[Boltzmann equation in r2SCAN] Al₂Si₂O₇ (Pmn2₁): proportion of κL due to wave-like phonon tunnelling at 300 K (Boltzmann equation, r2SCAN) = 7.44 %, lattice thermal conductivity anisotropy ratio κ_max/κ_min at 300 K (BTE, r2SCAN) = 2.03, κ_lat along the lowest-conductivity axis (T = 300 K, r²SCAN) = 3.10 W/m·K, ⟨Γ/ω⟩ (phonon BTE, r2SCAN, 300 K) = 1.47 %, r2SCAN BTE lattice thermal conductivity at 300 K, averaged over x, y and z = 5.16 W/m·K
[r²SCAN] Y₅CaP₂S₄ (C2/m): lowest principal plasma energy = 4.42 eV, Ep,mid/Ep,max of the three principal plasma energies = 0.90, solar absorptance of a flat surface = 47 %, visible light transmittance of a film 10 nm thick = 90 %, localised surface plasmon Q factor (−ε1/ε2) for 633 nm light = 0.07, spectral reflectance at 633 nm = 19 %
[r2SCAN+rVV10] NaVW2S6 (P63/mcm): B0 = 54 GPa
[Boltzmann equation in r2SCAN] orthorhombic ZnGeN2 (Pna21), temperature: 300: mean phonon thermal conductivity at 300 K calculated with the r2SCAN functional = 63.9 W/m·K, lattice thermal conductivity along the least conductive direction at 300 K (BTE, r2SCAN) = 61.83 W/m·K, lattice thermal conductivity anisotropy ratio κ_max/κ_min at 300 K (BTE, r2SCAN) = 1.08, ⟨Γ/ω⟩ (phonon BTE, r2SCAN, 300 K) = 0.72 %, proportion of κL due to wave-like phonon tunnelling at 300 K (Boltzmann equation, r2SCAN) = 0.32 %